Compound	Space group	Case	Method	Remark	Result
amorphous Ga-Zn-O with Ga:Zn = 2:1	-	Zn atom (bonded to 4 O at 1.91 to 2.05 Å), defect-free, quenched sample 4	r²SCAN with semicore states	such values missed their lab check; a learned potential made the glass; the sign means little, as η is near 1	C_Q (e²qQ/h) of ⁶⁷Zn -16.7 MHz
diplatinum silicide	I4/mmm	in tension along [001], other stresses relaxed	DFT-r2SCAN	past the first instability in r2SCAN	volume change at 32.5% tensile strain 17.0 %; volume change at 35% tensile strain 18.6 %; volume change at 37.5% tensile strain 20.1 %; volume change at 40% tensile strain 21.7 %; volume change at 42.5% tensile strain 23.3 %; volume change at 45% tensile strain 24.9 %
aqueous conversion of [FeCl2(OH)(H2O)2]⁻ (trigonal bipyramidal, quintet) to [FeCl2(OH)]⁻ (trigonal planar, quintet)	-	balanced by liquid water	LC-ωPBE-D3(BJ)/SMD//B3LYP-D4 with no outer waters	not checked against measurements	Gibbs energy change under standard-state conditions at 25 °C -1.8 kJ mol⁻¹
bare, unpassivated (-111) surface of the monoclinic polymorph of HfO2	-	C atom (bonded to N and 3 C; one of 2 alike) of intact adsorbed SiH2(NHtBu)2, coverage 0.76 per nm²	HSE06 ΔSCF on r²SCAN+rVV10 geometries	not checked against measurements; at best metastable, as a reacted form is lower	core-level C 1s binding-energy shift (relative to C bonded to N and 3 C in gaseous SiH2(NHtBu)2) -0.18 eV
TiN(100) (clean surface)	-	surface N atom (bonded to 5 Ti, and to Ni of the adsorbate; 0.1 Å below the adsorbate-free surface's top heavy atom) beside reacted NiCp2 (split into C5H5Ni (on N) and C5H5 (on Ti)), coverage 0.86 per nm²	PBEsol ΔSCF on r²SCAN+rVV10 geometries	its lab check passed, but had no case like this; other products may be lower	N 1s core-level binding energy relative to EF (calibrated against one experimental peak) 397.68 eV; nitrogen 1s core-electron binding energy shift (ΔCEBE) from the same level in the substrate 0.24 eV
O vacancy near the interface of HfO2 on SiO2 on Si(001)	-	3.6 Å into the amorphous HfO2 from interface 3, the second interface of SiO2 with HfO2, at a site bonded to 3 Hf	TASK	one site in one model; a metastable level in HSE06; not converged with the cell's size; a lower structure may be missing; the same calculation in HSE06 missed its lab check	E(+2/+1) − EV, with EV of Si 0.63 eV
4H-SiC (space group P6₃mc) with 1.56% of the C atoms replaced by Mg (7.6×10²⁰ cm⁻³)	-	periodic array of neutral dopants, site beside 4 Si (hexagonal), at the undoped r2SCAN lattice, site symmetry m, no spin-orbit coupling	LAK on r²SCAN geometries	not checked against measurements; another form is close in energy, and other methods may prefer it	computed ⟨EIB⟩ − EV of the lowest minority-spin gap impurity band 1.64 eV; computed lower edge of the lowest minority-spin in-gap impurity band relative to the VBM 1.50 eV; computed minority-spin lowest impurity band in the gap, top above the valence band maximum 1.70 eV; electron occupation of the lowest spin-down (minority) impurity band in the gap 100 %; Mg weight of the lowest minority-spin impurity band in the band gap 1 %; site-projected weight on the neighbors of Mg (lowest in-gap impurity band, minority spin) 30 %
(2×1) reconstruction of clean Si(001)	-	band of the scissor of GeH2 bonded to Ge (mixed with the scissor of GeH2 bonded to two Ge; one mode per cell) at the reacting site after the step Ge2H6(g) → Ge2H5* + H* (at the two atoms of one dimer (bare Si and bare Ge)), 2.4 nm² cell	rev-vdW-DF2	not checked against measurements; the product may have lower forms	integrated IR absorption intensity per cell, polarised along the surface normal 0.0 km/mol
In–P bond oxidation in InCl2(H2O)-PH2 (InP cluster model) by aqueous Br2	-	3 further explicit waters, etchant at 1 mol/L, an alternative to the lowest path found, multistep oxidation	LC-ωPBE-D3(BJ)/SMD//B3LYP-D4	this method missed its lab check; rough, as a constrained structure stands in for a saddle; the metal has fewer neighbors than in many solids, so may react far more easily than its film; the metal may hold too few waters; ωB97M-V's barriers on metals are below measured ones	Gibbs free energy barrier at 25 °C (largest rise from the reactants or any preceding minimum) 22.8 kJ mol⁻¹
gaseous NiCl2(AsH3)	-	name: (arsine)dichloronickel	binary-encounter-Bethe (BEB) theory on G0W0 levels//ωB97X-D3(BJ)	not checked against measurements	electron-impact ionisation rate coefficient for Maxwellian electrons at kT = 2 eV 3.3e-16 m³/s; electron-impact ionisation rate coefficient for Maxwellian electrons at kT = 3 eV 2.9e-15 m³/s; electron-impact ionisation rate coefficient for Maxwellian electrons at kT = 5 eV 1.9e-14 m³/s; electron-impact ionisation rate coefficient for Maxwellian electrons at kT = 10 eV 1e-13 m³/s
amorphous Ga-Zn-O with Ga:Zn = 1:2	-	Zn atom (bonded to 4 O; to 5 O without the defect; 3.79 Å from the defect) at interstitial H (charge -1; as a hydroxyl; nearest metals Zn at 2.4 Å, Zn at 2.4 Å, Ga at 2.5 Å, Zn at 2.9 Å and Zn at 3.1 Å)	DFT-r2SCAN	not checked against measurements; a learned potential made the glass; metals trap two of the electrons, and in HSE06 such forms are almost never as stable as charge +1; includes a lasting rearrangement of the glass; without the cell's charged background, about 0.2 eV higher per unit of positive charge; with the core hole its sign may differ	Zn 1s binding energy shift in the initial-state approximation, relative to the Zn mean in the pristine film 0.20 eV; initial-state Zn 1s core-level binding energy shift relative to the same atom in the defect-free structure 0.22 eV
β-Si3N4(0001) with 6.0 NH2 and 6.0 NH per nm²	-	band of the scissor of CH2 bonded to C and Ru (mixed with the antisymmetric deformation of CH3 bonded to C; 2 modes per cell) at the reacting site after the step Ru(dmbd)(CO)3 → Ru(dmbd)(CO)2* + CO (dmbd = 2,3-dimethylbutadiene), 1.5 nm² cell	rev-vdW-DF2	not checked against measurements; the product may have lower forms	integrated IR absorption intensity per cell, polarised along the surface normal 0.6 km/mol
a-SiO2 slab with a surface OH concentration of 4.1 per nm²	-	reaction O-Si(NCO)3* + H2O → O-Si(NCO)2(OH)* + HNCO (co-reactant's ligand exchange; following O-H* + Si(NCO)4 → O-Si(NCO)3* + HNCO; the grafted Si is bonded to one O of the surface), 1.45 nm² cell	transition-state theory on rev-vdW-DF2//r²SCAN+rVV10	r2SCAN+rVV10 missed its lab check on barriers; a higher saddle may lie on the way; one patch of a glass that a learned potential made	log10(k/s⁻¹) from the adsorbed state at 300 °C 5.5; log10(k/s⁻¹) from the adsorbed state at 400 °C 6.2
ScAl	Pm-3m	Na migration by the vacancy mechanism, on Sc's site, paired with a vacancy of Sc	PBEsol on r²SCAN geometries	not checked against measurements; the whole cell distorts, so it may depend on the cell's size; an upper bound; activation energies built on it missed their lab check	migration barrier in all three dimensions 1.75 eV; peak energy of the highest impurity–vacancy exchange step, measured from the most strongly bound impurity–vacancy pair 1.15 eV
h-boron nitride	-	B vacancy, net spin 1 μB at charge 0 and 2 μB at charge -1	DFT-HSE06	may be a broken-symmetry spin state	ΔQ (0/-1) 0.80 amu^½ Å; largest shift in atomic position between the relaxed 0 and -1 charge states 0.10 Å
a-In–Ga–Zn–O with cation ratio In:Ga:Zn = 1:4:1	-	O atom (bonded to 1 In and 2 Ga at 1.89 to 2.04 Å), defect-free, quenched sample 3	r²SCAN with semicore states	such values missed their lab check; a learned potential made the glass	¹⁷O quadrupole coupling constant (C_Q) 6.14 MHz